Within r2SCAN ΔSCF, an In atom (with a share of the trapped electrons; neighbours O at 2.09, 2.22, 2.26, 2.45 and 2.47 Å; nearest metal Zn at 2.65 Å; 5.4 Å from the defect) at an O vacancy holding one H (charge -1; as H on metal; the missing O was bonded to 1 Ga and 3 Zn; nearest metals Ga at 1.8 Å, Zn at 1.9 Å, Zn at 2.5 Å, Zn at 2.9 Å and Zn at 3.3 Å) in non-crystalline In–Ga–Zn oxide with [In]:[Ga]:[Zn] = 2:1:3 (remark: not checked against measurements; a learned potential made the glass; it may ionize in a larger cell; metals trap two of the electrons, and in HSE06 such forms are almost never as stable as charge +1; without the cell's charged background, about 0.2 eV higher per unit of positive charge) is found to have a XPS chemical shift ΔEb of the In 3d level relative to its mean in the defect-free film of -1.12 eV. an unsupported 8-cation-layer Hf0.5Zr0.5O2 (011) slab cleaved from the centrosymmetric orthorhombic Pbcn phase (indexed on a 4.9 × 5.7 × 5.2 Å cell, Hf and Zr in alternate planes, with 3 H2O taken up on each face per 38 Å² cell) was studied in PBEsol on r2SCAN+rVV10 geometries (remark: not checked against measurements), where its E_form from bulk monoclinic P21/c and free molecular H2O at 0 K equals 84.1 meV per cation and its energy of the parent bulk crystal relative to the bulk monoclinic (P21/c) phase equals 146.2 meV per cation. Within r2SCAN, Pd at the Σ13 (510)[001] STGB in fcc Cu (one solute atom per 0.98 nm²) (remark: only its sign was checked against measurements) is found to have a Rice-Wang strengthening energy per solute atom (positive = strengthening, negative = embrittling), solute left at its as-cleaved site of 0.40 eV and a ΔW_sep (solute at its as-cleaved surface site) of 0.07 J m-2. The Re_Mg defect in ordered Mg0.5Zn0.5Se [No. 115] (an ordered alloy) was studied in HSE06 (remark: spin-orbit coupling matters here, and is left out; less sure for a partly filled d or f shell; a charge may not be stable; the host's gap may be too narrow), where its (2+/3+) thermodynamic transition level above the valence band edge equals 0.15 eV and its (2+/3+) thermodynamic transition level below the conduction band edge equals 2.80 eV. An ordered monolayer of the silanetriol C6H7F9O3Si (O-H* + R-Si(OH)3 → O-Si(OH)2R* + H2O, R = 1H,1H,2H,2H-perfluorohexyl) on 4H-SiC(0001) slab whose top Si atoms each carry one OH (3.49 molecules per nm², 2 per cell) was studied in optB88-vdW on rev-vdW-DF2 geometries (remark: not checked against measurements; on the hexagonally stacked one of this polytype's two terraces; the silanes aren't cross-linked), where its average reaction energy per adsorbate (uncoated surface and gas as reference, negative = favourable) equals -1.34 eV. the reaction of the HF2⁻ anion with SiH2(OH)–SnH3 (model compound for SiGeSn) that cleaves the Si–Sn linkage in water (3 further explicit waters, etchant at 1 mol/L, associative path) was studied in r2SCAN-D4/SMD//B3LYP-D4 (remark: this method missed its lab check; no saddle was found, so a constrained structure stands in for it), where its free energy of the Si–F bond-forming transition state TS1 relative to the isolated reactants at 25 °C equals 46.7 kJ mol⁻¹. Within r2SCAN ΔSCF, an In atom (neighbours O at 2.08, 2.08, 2.11, 2.12 and 2.24 Å; nearest metal Ga at 2.91 Å; 2.49 Å from the defect) at an O vacancy (charge +2; the missing O was bonded to 2 In and 1 Ga; nearest metals Ga at 2.2 Å, In at 2.5 Å, Ga at 2.5 Å, In at 2.9 Å and In at 3.5 Å) in amorphous indium gallium oxide with an atomic In:Ga ratio of 1:2 (remark: not checked against measurements; a learned potential made the glass; without the cell's charged background, about 0.2 eV higher per unit of positive charge) is found to have a XPS chemical shift ΔEb of the In 3d level relative to its mean in the defect-free film of -0.17 eV. Within DD-r2SCAN, the Ge_Ga–Fe_Ga center in beta-gallium oxide (in its lowest form at each charge) (remark: the pair may not be bound; the supercell may bias an open shell's anisotropy; not checked against measurements) is found to have a lowest principal elastic dipole moment at charge +2 and EF = Ev (positive sign: defect expands the lattice) of -3.6 eV, a second-largest principal value of the elastic dipole tensor Pij at q = +2 with the Fermi level at the valence band edge (positive sign for expansion) of -2.9 eV and a largest principal value of the elastic dipole tensor in charge state +2 with the Fermi level at the VBM (positive for lattice expansion) of 2.8 eV.